DFT results

We ran r²SCAN+rVV10//rev-vdW-DF2 on MoCl5* → MoCl4* + Cl* on Mo(321) already carrying 16.2 × 10¹⁴ B adatoms/cm² (supercell area of 1.11 nm²) (remark: the same calculation in rev-vdW-DF2 missed its lab check on clean surfaces' barriers; the search may have missed a lower arrangement of the layer; the clean surface was searched harder than the layer; the clean surface's value is doubtful) and found that its transition-state energy relative to that on the clean surface, both referenced to the gas phase is 3.56 eV.
When the reaction Ir(EtCp)(cod)* + O* → Ir(EtCp)* + cyclo[CH(O)CH2CH2CHCHCH2CH2CH]* on Ir(111) precovered with 5.0 O per nm² (1.61 nm² cell, cod: 1,5-cyclooctadiene) is calculated with rev-vdW-DF2 (remark: this method missed its lab check on clean surfaces' barriers; the clean surface's value is doubtful; DFT didn't follow the whole path; the clean surface's cell may differ in width; it binds differently on the clean surface), the transition-state energy relative to that on the clean surface, both referenced to the gas phase is 2.09 eV.
We ran rev-vdW-DF2 on the reaction CH3OH* → CH2OH* + H* on Ru(10-15) precovered with 1.8 (EtCp) per nm² (1.69 nm² cell) (remark: this method missed its lab check on clean surfaces' barriers; the clean surface's cell may differ in width) and found that its transition-state energy relative to that on the clean surface, both referenced to the gas phase is 0.43 eV.
When dissociation of adsorbed SiHCl3 into SiCl3* and H* on Si-terminated Mo3Si(110) bearing 3.7 PF3 per nm² (supercell area of 1.35 nm²) is calculated with rev-vdW-DF2 (remark: this method missed its lab check on clean surfaces' barriers; it binds differently on the clean surface; the clean surface's value is doubtful), the transition-state energy relative to that on the clean surface, both referenced to the gas phase is 0.37 eV.